Simulation summary

When Pd6NiPtGe4Si4 (Cm) is calculated with GGA-PBE (remark: doubtful: it includes the strain energy of another functional's geometry), the energy of mixing from Pd3NiGe2Si2 and Pd3PtGe2Si2 in the Pm structure is 0.226 meV/atom.